Calculated properties

We ran r²SCAN on HSE06 geometries on B_C–P_Si in 4H-SiC (space group P63mc) (4H polytype, charge +1, spin 1/2, on the quasi-cubic site of C and the quasi-cubic site of Si, about C1 symmetry, nucleus: Si with 3 C at 1.88 to 1.90 Å and 1 B at 1.95 Å, 1.95 Å from the atom with the most spin) and found that its atomic spin population (Voronoi partitioning) is 0.000 electrons.
When Ba_Hf–F_O in monoclinic HfO2 (space group P21/c) (charge 0, spin 1/2, on the O site with 3 Hf at a mean 2.08 Å, about C1 symmetry, nucleus: Hf with 7 O at 2.00 to 2.76 Å, 2.76 Å from the atom with the most spin) is calculated with HSE06 hybrid DFT (remark: this charge is never the stable one), the atomic spin population (Voronoi partitioning) is -0.011 electrons, the local p-channel spin population (PAW-sphere projection) is -0.001 electrons and the d-orbital spin population in the atom's PAW sphere is -0.009 electrons.
When Bi_Si–V_Si in diamond cubic Si (space group Fd-3m) (charge -1, spin 1, about C3v symmetry, nucleus: Si with 4 Si at 2.36 Å, 3.91 Å from the atom with the most spin, mean of 3 alike) is calculated with r²SCAN on HSE06 geometries, the atomic spin population (Voronoi partitioning) is 0.022 electrons.